- half-Heusler ZrPtPb, in the unit cell of ZrPtSn: PBE0 computed band gap 1.78 eV
- Mg2LaAg2 (space group I4/mmm, tetragonal): PBEsol volume 23.2 Å³ per atom